Computed values

hydroxylated monoclinic ZrO2(-111), with 4.5 bridging OH per nm², C atom (bonded to H, 2 C and Ru; one of 7 alike) of intact adsorbed Ru(EtCp)2, coverage 0.75 per nm² / r2SCAN+rVV10 / internuclear distance of the carbon-hydrogen bond: 1.08 Å / r(C-C): 1.43 Å / internuclear distance of the carbon-ruthenium bond: 2.19 Å / height h above the top non-H atom of the adsorbate-free slab: 2.5 Å